At the ωB97M-V//ωB97X-D3(BJ) level, the gas-phase dissociative ionization e⁻ + SiCpH2 → SiH2⁺ + Cp + 2 e⁻ (remark: not checked against measurements) shows a thermochemical onset at 0 K of 10.94 eV.